compound & symmetry & method & frequency of the lowest Γ-point optical mode (negative values denote imaginary frequencies) [1/cm] \\
\hline
ZnSiO3 & R32 & rigid-ion Morse (force field) & 146.1 \\
Ge$_3$Si & R3m & PBE & 68.72 \\